Computed values

Calculations on TiFeSi (titanium iron silicide) [P-62m] with r2SCAN+rVV10 yield a shear modulus μ of 102 GPa and a modulus of elasticity in tension of 252 GPa.
With PBEsol, we obtain for the (10-10) surface of Ge2Nb9S6 [P-62m] a surface energy σ of 1.05 J m-2.
With r2SCAN, we obtain for Au3Ti10N9 (gold titanium nitride) [P4mm] a net magnetization of 0.00 Bohr magnetons per atom.
With r2SCAN, we obtain for CaSi2Se5(001) surface [Cmce] an E_vac − E_VBM of 6.09 eV.